First-principles data

La3SbHO2Cl in P4/nmm by r2SCAN+rVV10 => net spin moment 0.00 μB per atom
CoMnMoN3 in Cm, monoclinic by r²SCAN => net spin moment 0.00 μB per atom
Si7C7H9 in C2/m, monoclinic by r²SCAN => net spin moment 0.00 μB per atom
SrIr2Si2 in I4/mmm, tetragonal by r²SCAN => net spin moment 0.00 μB per atom
Cu2CdGe3S8 in P2, monoclinic by r²SCAN => net spin moment 0.00 μB per atom
ordered HfZnGe0.5Si0.5 in Pmn2_1, orthorhombic by r²SCAN => net spin moment 0.00 μB per atom
Pr3SmPd2Sn2O14 in Pmm2, orthorhombic by r²SCAN (remark: 4f moments left out) => net spin moment 0.00 μB per atom
Ba2P2S6 in P-3m1 by r2SCAN+rVV10 => net spin moment 0.00 μB per atom
Li4Ca2FeSiO8 in P-42m, tetragonal by r2SCAN+U (remark: the magnetic order is undecided) => net spin moment 0.25 μB per atom
V7S8 in C2/m, monoclinic by r²SCAN (remark: the magnetic order is undecided) => net spin moment 0.20 μB per atom
Ca3Cu2 in R-3 by r²SCAN => net spin moment 0.00 μB per atom
Na6WO4(O2)2 in Fd-3m by r²SCAN => net spin moment 0.00 μB per atom
Li7BiGa4O12 in Pmn2_1, orthorhombic by r2SCAN+rVV10 => net spin moment 0.00 μB per atom
ordered Hg0.6Zn0.4BeTe2 in I-42d, tetragonal by r²SCAN => net spin moment 0.00 μB per atom
SrLaCuSe3 in Pnma, orthorhombic by r2SCAN+rVV10 => net spin moment 0.00 μB per atom
BiCdO2Cl in I4mm, tetragonal by r2SCAN+rVV10 => net spin moment 0.00 μB per atom